According to GFN1-xTB (tight binding), AgCl (F-43m) has a ΔE relative to the B1 phase of -42.26 meV per atom. According to PBEsol, WC-type NbN (No. 187) (remark: doubtful: it includes the strain energy of another functional's geometry) has a ΔE relative to the B1 phase of -167.6 meV per atom. According to RPBE, PbTe (Pm-3m) (remark: doubtful: it includes the strain energy of another functional's geometry) has a ΔE relative to the B1 phase of 260.1 meV per atom. According to PBE, hexagonal CaS (No. 194) has a ΔE relative to the B1 phase of 117.2 meV per atom. At the MS2 level, hexagonal SnTe (No. 194) (optimized from the NiAs prototype) (remark: doubtful: it includes the strain energy of another functional's geometry) shows a ΔE relative to the B1 phase of 61.77 meV per atom. According to r2SCAN, NiAs-type MgSe has a ΔE relative to the B1 phase of 11.44 meV per atom. At the revPBE level, hexagonal ZrC (No. 194) (initial space group P63/mmc) (remark: doubtful: it includes the strain energy of another functional's geometry) shows a ΔE relative to the B1 phase of 170.1 meV per atom. According to PBE, SmTe (P63/mmc) (started as NiAs type) (remark: doubtful: it includes the strain energy of another functional's geometry) has a ΔE relative to the B1 phase of 33.11 meV per atom. At the r²SCAN+rVV10 level, rhombohedral GeTe shows a ΔE relative to the B1 phase of -27.70 meV per atom. According to r2SCAN, VC (P63/mmc) (started as NiAs type) (remark: doubtful: it includes the strain energy of another functional's geometry) has a ΔE relative to the B1 phase of 235.2 meV per atom. At the r2SCAN level, zinc blende LiCl shows a ΔE relative to the B1 phase of 8.39 meV per atom. At the WC level, wurtzite AlSb (relaxed from Cmc2_1) shows a ΔE relative to the B1 phase of -144.4 meV per atom. At the LDA level, hexagonal BaS (No. 194) (input structure: wurtzite (B4)) shows a ΔE relative to the B1 phase of 151.8 meV per atom. According to rSCAN, zinc blende TiC (remark: doubtful: it includes the strain energy of another functional's geometry) has a ΔE relative to the B1 phase of 688.2 meV per atom. According to PET-MAD-S 1.6 (machine-learned potential), wurtzite AlN (P63mc) has a ΔE relative to the B1 phase of -157.6 meV per atom. According to PBE+D4+SOC, CsBr (F-43m) (remark: doubtful: it includes the strain energy of another functional's geometry) has a ΔE relative to the B1 phase of 126.8 meV per atom.